NaBiRu2O6 (Cmm2) by PBE => theoretical E_gap 0.00 eV
InGa3Se3S (P3m1), +3% uniaxial strain along [1-100] by PBE+D3(BJ) => theoretical E_gap 0.34 eV